Calculated properties

r2SCAN with HSE06's shift gives non-crystalline La₀.₆₅Zr₀.₁₈Al₀.₁₇O₁.₅₉ (remark: a learned potential made the glass) a computed Tauc gap of 5.29 eV and a RI at 633 nm of 2.033. DFT (r2SCAN) predicts that non-crystalline Ge₀.₄S₀.₃₂Se₀.₂₈ (remark: a learned potential made the glass) has an ε(0) of 12.6. r2SCAN with HSE06's shift gives non-crystalline La₀.₆Si₀.₃₃Te₀.₀₇O₁.₇ (remark: a learned potential made the glass) a computed Tauc gap of 4.92 eV and a RI at 633 nm of 1.900. r2SCAN+rVV10 predicts that amorphous In56Mg21Ga16Sn7 oxide (remark: a learned potential made the glass) has a material density of 6.058 g/cm³, a Young's modulus (Y) of 120 GPa, a ⟨CN_cation⟩ of 5.41, an avg. bond length of 2.097 Å and a ΔEf of -2.02 eV per atom. DFT (r2SCAN) predicts that non-crystalline indium tin gallium oxide (Sn/(In+Sn+Ga) = 0.13, Ga/(In+Sn+Ga) = 0.12) (remark: a learned potential made the glass) has an ε(0) of 15.5. DFT (r2SCAN) predicts that non-crystalline Hf₀.₉₅La₀.₀₅Ox (remark: a learned potential made the glass) has an ε(0) of 18.6. DFT (r2SCAN) gives non-crystalline Al₀.₄₅B₀.₂₇Si₀.₂₃Ba₀.₀₅O₁.₅₉ (remark: a learned potential made the glass) an ε(0) of 6.38. r2SCAN+rVV10 gives non-crystalline Te₀.₅₂Sb₀.₄S₀.₀₈ (remark: a learned potential made the glass) a material density of 5.664 g/cm³, a Young's modulus (Y) of 19.8 GPa, a CN_avg of 2.62, an avg. bond length of 2.841 Å and a ΔEf of -0.0241 eV per atom. DFT (r2SCAN) predicts that amorphous Al56Si44 oxynitride with 29% N (remark: a learned potential made the glass) has an ε(0) of 7.41. DFT (r2SCAN) gives non-crystalline S₀.₅₈Sb₀.₂₃Ge₀.₁₄As₀.₀₅ (remark: a learned potential made the glass) an ε(0) of 13.4. r2SCAN+rVV10 gives non-crystalline Se₀.₅₁Ge₀.₂₇As₀.₂₂ (remark: a learned potential made the glass) a material density of 4.483 g/cm³, a Young's modulus (Y) of 22.3 GPa, a CN_avg of 2.76, an avg. bond length of 2.421 Å and a ΔEf of -0.112 eV per atom. r2SCAN with HSE06's shift gives non-crystalline Ge₀.₄₄Te₀.₃₈In₀.₁₈ (remark: a learned potential made the glass; this method failed a lab check: Tauc gap, between like materials) a computed Tauc gap of 0.282 eV. r2SCAN with HSE06's shift predicts that amorphous Sb33Ge30Se37 (remark: a learned potential made the glass; this method failed a lab check: Tauc gap, between like materials) has a computed Tauc gap of 0.427 eV. DFT (r2SCAN) predicts that non-crystalline Zr₀.₆₅Lu₀.₃₅O₁.₈₂ (remark: a learned potential made the glass) has an ε(0) of 21.3. DFT (r2SCAN) gives non-crystalline B₀.₃₆Ca₀.₃₆Al₀.₂₈O₁.₃₂ (remark: a learned potential made the glass) an ε(0) of 8.36. DFT (r2SCAN) gives non-crystalline SiCNH (atomic ratio Si:C:N:H = 46:14:13:27, 2.032 g/cm3) (remark: a learned potential made the glass) an ε(0) of 7.87. r2SCAN with HSE06's shift gives non-crystalline hafnium aluminum zirconium oxynitride (Hf₀.₇₂Al₀.₂₂Zr₀.₀₆O₁.₇₂₅N₀.₁₁) (remark: a learned potential made the glass) a computed Tauc gap of 4.72 eV and a RI at 633 nm of 2.078. DFT (r2SCAN) predicts that amorphous Zr58Hf42 oxynitride with 30% N (remark: a learned potential made the glass) has an ε(0) of 25.2. DFT (r2SCAN) gives amorphous Fe73Co15B12 (remark: a learned potential made the glass) a material density of 7.653 g/cm³, a CN_avg of 12.5, an avg. bond length of 2.511 Å and a ΔEf of 0.0549 eV per atom. DFT (r2SCAN) gives non-crystalline hafnium zirconium aluminum oxynitride (Hf₀.₅₆Zr₀.₃₂Al₀.₁₂O₁.₆₃₇N₀.₂₀₂) (remark: a learned potential made the glass) an ε(0) of 19.9. DFT (r2SCAN) gives non-crystalline Zn₀.₅₄Ga₀.₄Sn₀.₀₆O₁.₂₆ (remark: a learned potential made the glass) an ε(0) of 12.5. DFT (r2SCAN) gives non-crystalline Zr₀.₇₃La₀.₂₁Ti₀.₀₆O₁.₉ (remark: a learned potential made the glass) an ε(0) of 22.4. r2SCAN+rVV10 gives amorphous As24Sb10Se44S22 (remark: a learned potential made the glass) a material density of 4.194 g/cm³, a Young's modulus (Y) of 15.6 GPa, an avg. bond length of 2.430 Å and a ΔEf of -0.0551 eV per atom. r2SCAN with HSE06's shift gives non-crystalline Hf₀.₅₃Pb₀.₁₉Ge₀.₁₇Zr₀.₁₁O₁.₈₁ (remark: a learned potential made the glass) a computed Tauc gap of 4.18 eV and a RI at 633 nm of 2.087. a learned potential predicts that non-crystalline Al₀.₃₉Si₀.₃₂Y₀.₂₉O₁.₆₆ has a mass density ρm of 3.426 g/cm³, a number density of 76.37 atoms/nm³ and a ⟨CN_cation⟩ of 4.883. DFT (r2SCAN) gives non-crystalline Se₀.₈₉As₀.₀₆Ge₀.₀₅ (remark: a learned potential made the glass) an ε(0) of 8.03. r2SCAN with HSE06's shift gives non-crystalline Nb₀.₄Ta₀.₃Ti₀.₂₃Si₀.₀₇O₂.₃₅ (remark: a learned potential made the glass) a computed Tauc gap of 4.23 eV and a RI at 633 nm of 2.138. r2SCAN+rVV10 gives non-crystalline Zr₀.₄₁Si₀.₂₈Hf₀.₂₃Y₀.₀₈O₁.₉₆ (remark: a learned potential made the glass) a material density of 5.426 g/cm³, a Young's modulus (Y) of 113 GPa, a ⟨CN_cation⟩ of 5.68, an avg. bond length of 2.045 Å and a ΔEf of -3.47 eV per atom. r2SCAN+rVV10 gives amorphous Sn72Zn13Si10In5 oxide (remark: a learned potential made the glass) a material density of 6.012 g/cm³, a Young's modulus (Y) of 113 GPa, a ⟨CN_cation⟩ of 5.44, an avg. bond length of 2.032 Å and a ΔEf of -1.83 eV per atom. r2SCAN+rVV10 gives non-crystalline Si₀.₃₅Sr₀.₂₄Ti₀.₂₂Al₀.₁₉O₁.₆₇ (remark: a learned potential made the glass) a material density of 3.307 g/cm³, a Young's modulus (Y) of 71.0 GPa, a ⟨CN_cation⟩ of 5.04, an avg. bond length of 2.050 Å and a ΔEf of -3.21 eV per atom. r2SCAN+rVV10 gives non-crystalline Si₀.₅₃B₀.₄O₀.₀₇ (2.314 g/cm3) (remark: a learned potential made the glass) a Young's modulus (Y) of 139 GPa, a CN_avg of 4.42, an avg. bond length of 2.049 Å, a ΔEf of 0.0260 eV per atom and a pressure P of -2.0 GPa. r2SCAN with HSE06's shift predicts that non-crystalline Se₀.₃₉Ge₀.₂₇Sb₀.₂₃In₀.₁₁ (remark: a learned potential made the glass) has a RI at 1550 nm of 4.194.